Crystal, Symmetry, Functional, DOS within ~0.4 eV of EF [states/eV per atom]
tetragonal SnIn3Pd12, No. 123, r²SCAN, 0.670